crystal; symmetry; system; functional; remark; result
Ag3WNbTa; Pm; -; HSE06; -; density of states N(E) averaged over approximately EF ± 0.2 eV 0.683 states/eV per atom
Ag2BaP2; I4/mmm; -; r2SCAN; -; cell volume per atom 21.4 Å3/atom
hydrogen iodide; Cmc21; at 1 GPa; HSE06+D3; -; computed band gap 4.03 eV
HgSnSeTe; P-6m2; -; r2SCAN; doubtful: it includes the strain energy of another functional's geometry; formation energy per atom -0.11 eV/atom
CuMn; P4/mmm; -; r2SCAN; -; "density ρ 7.601 g/cm3; ⟨dNN⟩ 2.633 Å; unit cell dimension a 2.633 Å; lattice constant c 3.733 Å; average distance from the Cu site to its 12 nearest neighbors 2.635 Å"
3R-MoS2; R3m; at 2 GPa; PET-MAD-S 1.6+D3(BJ) (machine-learned potential); -; lowest optical phonon frequency at Γ (imaginary shown as negative) 266.9 1/cm
Rb2CdSnBr6; R3; -; PBEsol; -; formation energy per atom -1.33 eV/atom
ordered Sn0.4Ge0.6; R3m; -; r2SCAN; without LO-TO splitting; highest phonon wavenumber at q = 0 (without LO–TO splitting) 272 1/cm
Zn2Cd2S3Se; P3m1; -; MS1; -; directionally averaged hole effective mass (harmonic mean) 0.421 m_0
Ru2ZrSi; Fm-3m; at 6 GPa; PBEsol+DMFT; -; "maximum long-time d-shell magnetic moment in the paramagnetic phase 0.000 μ_B; largest unscreened (instantaneous) d-shell local moment 1.431 μ_B"
Ge2SSeTe2; P3m1; on the lattice of Sn2SSeTe2; rVV10+SOC; -; density of states N(E) averaged over approximately EF ± 0.2 eV 0.730 states/eV per atom
Zn4SeSPo2; I-4; -; r²SCAN+SOC; -; computed Eg^dir 0.437 eV
ordered PbSi0.25Ge0.75; P3m1; -1.5% biaxial strain in the (10-10) plane; PBEsol; -; "density of states N(E) averaged over approximately EF ± 0.2 eV 0.183 states/eV per atom; strain energy Es 3.720 meV/atom; average of the two in-plane principal stresses (tension taken as positive) -1.285 GPa"
InGa2AsBi2; I-4m2; -; PET-MAD-S 1.6 (machine-learned potential); -; "elastic tensor component C44 31.38 GPa; Poisson's ratio (Voigt–Reuss–Hill average) 0.274; vL (polycrystal) 3.339 km/s; transverse wave speed cT in a polycrystalline solid 1.865 km/s; Debye temperature ΘD from the average sound velocity 197.2 K"
PbIn3; Pm-3m; -; r2SCAN; -; "density ρ 8.183 g/cm3; ⟨dNN⟩ 3.408 Å; unit cell dimension a 4.819 Å; average distance from the Pb site to its 12 nearest neighbors 3.408 Å"
Cu3Rh2IrMg6; C2/m; at 3 GPa; r2SCAN; -; lowest optical phonon frequency at Γ (imaginary shown as negative) 58.58 1/cm
CsNbI6; R-3m; -; r²SCAN+D3(BJ); -; CBM effective mass 0.50 m_0
CdZn3Mg2Se4Te2; P1; -; PBEsol; -; "VRH shear modulus G 19.07 GPa; VRH-averaged elastic modulus E 50.90 GPa; maximum phonon frequency at Γ (simulation cell) 287.0 1/cm; mixing energy relative to MgZn2Se2Te and MgCd2Se2Te in the Cm structure 0.109 meV/atom; Poisson's ratio (Voigt–Reuss–Hill average) 0.334; vL (polycrystal) 3.971 km/s"
RuCuGaAl; F-43m; -; PBEsol; -; computed band gap 0.00 eV
Ru2O3; R-3c; -; GFN1-xTB (tight binding); doubtful: the cell is unstable against strain in DFT; "elastic tensor component C11 165.8 GPa; elastic tensor component C12 149.1 GPa; elastic tensor component C13 126.9 GPa; elastic tensor component C33 188.7 GPa; elastic tensor component C44 55.50 GPa"
BiSeO; I4/mmm; -; PBEsol; -; "elastic tensor component C33 115.4 GPa; elastic tensor component C44 5.32 GPa; Poisson's ratio (Voigt–Reuss–Hill average) 0.382"
RhCa2Si; Amm2; -; LDA+SOC; -; "density of states N(E) averaged over approximately EF ± 0.2 eV 0.530 states/eV per atom; Fermi velocity averaged over the Fermi surface 3.899 10⁵ m/s"
HfZrBr5Cl; Cm; -; LDA; doubtful: it includes the strain energy of another functional's geometry; mixing energy relative to Zr2Br5Cl and Hf2Br5Cl in the Amm2 structure -3.643 meV/atom
CdRb2F4; I4/mmm; -0.8% biaxial strain in the (001) plane; PBEsol; -; "strain energy Es 0.619 meV/atom; average of the two in-plane principal stresses (tension taken as positive) -0.646 GPa"